{"formula": "AlGaInP3", "sg": "P3m1, no. 156", "xc": "DFT (PBE)", "computed minimum direct band gap [eV]": 1.198}
{"formula": "TiSi", "sg": "Cmmm, no. 65", "case": "(100) face, thickness t = 9.0 Å", "xc": "r2SCAN+rVV10", "remark": "doubtful: it includes the strain energy of another functional's geometry", "surface energy [J m⁻²]": 1.90}
{"formula": "TaHfSi", "sg": "Fmmm, no. 69", "xc": "MACE-MPA-0 (machine-learned potential)", "Hill-averaged shear modulus G_H [GPa]": 87.62, "E_VRH [GPa]": 226.1, "Poisson's ratio (Hill)": 0.290, "longitudinal wave velocity of the polycrystalline aggregate [km s⁻¹]": 4.893, "aggregate shear-wave velocity V_S [km s⁻¹]": 2.661, "Debye temperature (elastic) [K]": 341.5}
{"formula": "TiHfGe2Si2", "sg": "C2, no. 5", "xc": "DFT (PBE)", "average volume per atom [A^3/atom]": 16.2}